Simulation summary

Compound  Functional  Remark  Defect formation energy at the boundary minus that of the same defect in bulk TaN [eV]
diffusion of the pair of substitutional C and a vacancy on N sites along the (10-12) twin boundary in WC-type TaN  DFT (r2SCAN)  not checked against measurements  -1.64